Calculated properties

Compound & Symmetry & System & Functional & Result \\
\hline
CdZn2Se3 & Cc & - & ensemble Monte Carlo (on r²SCAN's valleys corrected by HSE06) & fall of the electrons' velocity between the field of its maximum and twice that field 35 %; maximum drift velocity of electrons 1.86 10⁷ cm/s; field at which electrons reach 90% of their maximum velocity 21 kV/cm; electron mobility along the field by Monte Carlo 940 cm²/(V s); field at the electrons' peak velocity 26 kV/cm; mean energy of electrons at 100 kV/cm 1.367 eV \\
Li$_2$CoO$_2$ & P$\bar{3}$m1 & - & r²SCAN+U & density 4.07 g/cm³; energy above competing phases 6 meV/atom \\
Mg$_3$TeSe$_2$ & Cmc2$_1$ & temperature: 600, bands: hse06, carriers: holes, doping: 19 & strained cells' stresses (r²SCAN+rVV10) & longitudinal modulus, as AMSET was given it 67 GPa \\
Ba$_2$ZnAs$_2$ & Ibam & - & HSE06 hybrid DFT & computed least direct gap 1.33 eV; computed band gap with spin-orbit coupling 1.11 eV \\
NaAlTe2 & I4/mcm & - & B3LYP & computed least direct gap 2.52 eV; computed band gap with spin-orbit coupling 2.44 eV; density 4.03 g/cm³; energy above competing phases 73 meV/atom \\
K$_2$ZrGe$_2$O$_7$ & C2/c & - & r2SCAN meta-GGA & shear modulus 42 GPa; Young's modulus 104 GPa \\
Ba$_2$NdAlO$_5$ (100) & P2$_1$ & - & r²SCAN+rVV10 & surface energy 1.15 J/m² \\
topaz (Al$_2$SiO$_4$F$_2$) & - & - & HSE06 hybrid DFT & computed band gap 8.07 eV \\
Sc(TeO$_3$)F & Pnna & - & Boltzmann equation in r²SCAN & share of the lattice thermal conductivity that is tunnelling between modes at 300 K by the Boltzmann equation in r2SCAN 26.85 %; ratio of the best direction's lattice thermal conductivity to the worst's at 300 K by the Boltzmann equation in r2SCAN 1.49; lattice thermal conductivity in its worst direction at 300 K by the Boltzmann equation in r2SCAN 1.94 W/(m K); mean width of the phonons, as a share of their frequency, at 300 K by the Boltzmann equation in r2SCAN 2.84 %; mean lattice thermal conductivity in r2SCAN at 300 K 2.45 W/(m K) \\
LiMg$_6$Rh & I4/mmm & - & r2SCAN meta-GGA & volume 19.0 Å³ per atom \\
ZrTiC & Imma & - & r2SCAN meta-GGA & volume 15.4 Å³ per atom \\
beta-mercuric chromate & - & - & HSE06+D3 & computed band gap 2.81 eV \\
BaZnAsF & P4/nmm & - & r²SCAN+rVV10 & density 5.85 g/cm³; energy above competing phases -30 meV/atom; cohesive energy 4.11 eV/atom \\
YSbTe & Pnma & (101) surface & r2SCAN meta-GGA & surface energy 0.62 J/m² \\
Zn$_2$PI & I$\bar{4}$2d & - & Boltzmann equation in r²SCAN & share of the lattice thermal conductivity that is tunnelling between modes at 300 K by the Boltzmann equation in r2SCAN 17.77 %; ratio of the best direction's lattice thermal conductivity to the worst's at 300 K by the Boltzmann equation in r2SCAN 1.08; lattice thermal conductivity in its worst direction at 300 K by the Boltzmann equation in r2SCAN 1.03 W/(m K); mean width of the phonons, as a share of their frequency, at 300 K by the Boltzmann equation in r2SCAN 4.28 %; mean lattice thermal conductivity in r2SCAN at 300 K 1.1 W/(m K) \\
NaMn$_3$Br$_8$ & C2/m & - & r²SCAN+U+rVV10 & shear modulus 10 GPa; Young's modulus 25 GPa \\